1. interstitial H in amorphous In-Ga-Zn oxide (In:Ga:Zn = 5:1:3), charge -1, with H bonded to Zn at 1.66 Å, Ga at 1.70 Å, and 2.38 Å from the nearest O: DFT-r2SCAN (remark: a learned potential made the glass; this method's wavenumbers just missed their lab check) highest H vibrational frequency in the harmonic approximation 1674 cm⁻¹, net charge on H by Bader partitioning -0.44 e
2. O vacancy capturing one H in amorphous In-Zn-O (In:Zn = 5:1), charge: -1, H–In bonds: 1.91 Å and 1.98 Å, nearest O to H: 2.52 Å: DFT-r2SCAN (remark: a learned potential made the glass; this method's wavenumbers just missed their lab check) highest H vibrational frequency in the harmonic approximation 1328 cm⁻¹, net charge on H by Bader partitioning -0.45 e
3. interstitial H in amorphous In-Ga oxide (In:Ga = 1:1), charge -1, with H bonded to Ga at 1.71 Å, Ga at 2.00 Å, and 2.36 Å from the nearest O: DFT-r2SCAN (remark: a learned potential made the glass; this method's wavenumbers just missed their lab check) highest H vibrational frequency in the harmonic approximation 1450 cm⁻¹, net charge on H by Bader partitioning -0.51 e
4. O vacancy occupied by a single H atom in amorphous In-Ga-Zn-O (In:Ga:Zn = 1:1:4), charge: +1, H–Zn bonds: 1.65 Å and 1.66 Å, nearest O to H: 2.94 Å: DFT-r2SCAN (remark: a learned potential made the glass; this method's wavenumbers just missed their lab check) highest H vibrational frequency in the harmonic approximation 1464 cm⁻¹, net charge on H by Bader partitioning -0.39 e
5. interstitial H in amorphous In-Ga-Zn oxide (In:Ga:Zn = 10:1:1), charge -1, with H bonded to In at 1.76 Å, In at 2.13 Å, and 2.84 Å from the nearest O: DFT-r2SCAN (remark: a learned potential made the glass; this method's wavenumbers just missed their lab check) highest H vibrational frequency in the harmonic approximation 1624 cm⁻¹, net charge on H by Bader partitioning -0.38 e
6. H interstitial in an amorphous In-Zn mixed oxide (In:Zn = 1:5 by moles of metal), q = -1, H–In = 1.77 Å, nearest O at 2.62 Å from H: DFT-r2SCAN (remark: a learned potential made the glass; this method's wavenumbers just missed their lab check) highest H vibrational frequency in the harmonic approximation 1572 cm⁻¹, net charge on H by Bader partitioning -0.40 e
7. O vacancy capturing one H in amorphous In-Zn-O (In:Zn = 1:3), charge: +1, H–In bonds: 1.81 Å and 2.09 Å, nearest O to H: 2.38 Å: DFT-r2SCAN (remark: a learned potential made the glass; this method's wavenumbers just missed their lab check) highest H vibrational frequency in the harmonic approximation 1473 cm⁻¹, net charge on H by Bader partitioning -0.40 e
8. an O vacancy holding one H in amorphous In-Ga-Sn-Zn oxide (In:Ga:Sn:Zn = 2:1:1:2), charge +1, with H bonded to Ga at 1.63 Å, Ga at 2.10 Å, and 2.63 Å from the nearest O: DFT-r2SCAN (remark: a learned potential made the glass; this method's wavenumbers just missed their lab check) highest H vibrational frequency in the harmonic approximation 1602 cm⁻¹, net charge on H by Bader partitioning -0.48 e
9. an O vacancy holding one H in amorphous Ga-Zn oxide (Ga:Zn = 1:5), charge +1, with H bonded to Ga at 1.61 Å, Zn at 1.78 Å, and 2.60 Å from the nearest O: DFT-r2SCAN (remark: a learned potential made the glass; this method's wavenumbers just missed their lab check) highest H vibrational frequency in the harmonic approximation 1766 cm⁻¹, net charge on H by Bader partitioning -0.45 e
10. O vacancy capturing one H in amorphous In-Ga-O (In:Ga = 1:5), charge: -1, H–Ga bonds: 1.71 Å and 1.74 Å, nearest O to H: 2.27 Å: DFT-r2SCAN (remark: a learned potential made the glass; this method's wavenumbers just missed their lab check) highest H vibrational frequency in the harmonic approximation 1501 cm⁻¹, net charge on H by Bader partitioning -0.49 e
11. O vacancy capturing one H in amorphous In-Zn-O (In:Zn = 1:2), charge: -1, H–Zn bonds: 1.62 Å and 1.94 Å, nearest O to H: 2.39 Å: DFT-r2SCAN (remark: a learned potential made the glass; this method's wavenumbers just missed their lab check) highest H vibrational frequency in the harmonic approximation 1608 cm⁻¹, net charge on H by Bader partitioning -0.47 e
12. an O vacancy holding one H in amorphous In-Zn oxide (In:Zn = 2:1), charge -1, with H bonded to Zn at 1.62 Å, Zn at 1.67 Å, and 2.57 Å from the nearest O: DFT-r2SCAN (remark: a learned potential made the glass; this method's wavenumbers just missed their lab check) highest H vibrational frequency in the harmonic approximation 1592 cm⁻¹, net charge on H by Bader partitioning -0.42 e
13. O vacancy capturing one H in amorphous Sn-Zn-O (Sn:Zn = 1:2), charge state +1, H–Zn bonds 1.70 and 1.92 Å, H–Sn bond 2.14 Å, shortest H–O distance 2.57 Å: DFT-r2SCAN (remark: a learned potential made the glass; this method's wavenumbers just missed their lab check) highest H vibrational frequency in the harmonic approximation 1317 cm⁻¹, net charge on H by Bader partitioning -0.47 e
14. interstitial H in amorphous In-Ga-Zn oxide (In:Ga:Zn = 5:1:6), charge -1, with H bonded to Ga at 1.59 Å, and 2.44 Å from the nearest O: DFT-r2SCAN (remark: a learned potential made the glass; this method's wavenumbers just missed their lab check) highest H vibrational frequency in the harmonic approximation 1769 cm⁻¹, net charge on H by Bader partitioning -0.42 e
15. an O vacancy holding one H in amorphous Ga2O3, charge +1, with H bonded to Ga at 1.61 Å, Ga at 1.77 Å, and 2.33 Å from the nearest O: DFT-r2SCAN (remark: a learned potential made the glass; this method's wavenumbers just missed their lab check) highest H vibrational frequency in the harmonic approximation 1815 cm⁻¹, net charge on H by Bader partitioning -0.47 e
16. O vacancy occupied by a single H atom in amorphous In-Ga-Zn-O (In:Ga:Zn = 2:3:1), H bound to Ga/In at 1.59/1.86 Å, q = -1, no O closer to H than the one at 2.64 Å: DFT-r2SCAN (remark: a learned potential made the glass; this method's wavenumbers just missed their lab check) highest H vibrational frequency in the harmonic approximation 2078 cm⁻¹, net charge on H by Bader partitioning -0.47 e
17. O vacancy occupied by a single H atom in amorphous In-Ga-Zn-O (In:Ga:Zn = 1:3:2), H bound to Ga/Zn at 1.57/2.08 Å, q = +1, no O closer to H than the one at 2.53 Å: DFT-r2SCAN (remark: a learned potential made the glass; this method's wavenumbers just missed their lab check) highest H vibrational frequency in the harmonic approximation 1829 cm⁻¹, net charge on H by Bader partitioning -0.40 e
18. substitutional hydrogen on an oxygen site (H_O) in amorphous In₂O₃, total charge -1, H lying 2.48 Å from the closest O and forming bonds of 1.87, 2.08 and 2.38 Å to In: DFT-r2SCAN (remark: a learned potential made the glass; this method's wavenumbers just missed their lab check) highest H vibrational frequency in the harmonic approximation 1400 cm⁻¹, net charge on H by Bader partitioning -0.49 e
19. O vacancy capturing one H in amorphous In-Ga-O (In:Ga = 3:1), q = -1, H–Ga = 1.55 Å, nearest O at 2.52 Å from H: DFT-r2SCAN (remark: a learned potential made the glass; this method's wavenumbers just missed their lab check) highest H vibrational frequency in the harmonic approximation 1919 cm⁻¹, net charge on H by Bader partitioning -0.44 e
20. H interstitial in amorphous InGaZnO₄, charge: -1, H–Zn bonds: 1.58 Å and 1.74 Å, nearest O to H: 2.48 Å: DFT-r2SCAN (remark: a learned potential made the glass; this method's wavenumbers just missed their lab check) highest H vibrational frequency in the harmonic approximation 1821 cm⁻¹, net charge on H by Bader partitioning -0.41 e
21. H interstitial in amorphous In-Ga-Zn-O (In:Ga:Zn = 2:2:1), q = -1, H bound to Zn (1.91 Å), In (1.93 Å) and In (2.08 Å), with its nearest O at 2.45 Å: DFT-r2SCAN (remark: a learned potential made the glass; this method's wavenumbers just missed their lab check) highest H vibrational frequency in the harmonic approximation 1299 cm⁻¹, net charge on H by Bader partitioning -0.48 e
22. H interstitial in an amorphous In-Ga mixed oxide (In:Ga = 1:2 by moles of metal), charge: -1, H–In bonds: 1.86 Å and 1.97 Å, nearest O to H: 2.58 Å: DFT-r2SCAN (remark: a learned potential made the glass; this method's wavenumbers just missed their lab check) highest H vibrational frequency in the harmonic approximation 1338 cm⁻¹, net charge on H by Bader partitioning -0.41 e
23. O vacancy occupied by a single H atom in amorphous In-Ga-Zn-O (In:Ga:Zn = 1:1:2), q = +1, H–In = 1.72 Å, nearest O at 2.52 Å from H: DFT-r2SCAN (remark: a learned potential made the glass; this method's wavenumbers just missed their lab check) highest H vibrational frequency in the harmonic approximation 1781 cm⁻¹, net charge on H by Bader partitioning -0.34 e
24. an O vacancy holding one H in amorphous In-Ga-Zn oxide (In:Ga:Zn = 2:1:3), charge +1, with H bonded to In at 1.84 Å, In at 2.34 Å, and 2.51 Å from the nearest O: DFT-r2SCAN (remark: a learned potential made the glass; this method's wavenumbers just missed their lab check) highest H vibrational frequency in the harmonic approximation 1384 cm⁻¹, net charge on H by Bader partitioning -0.46 e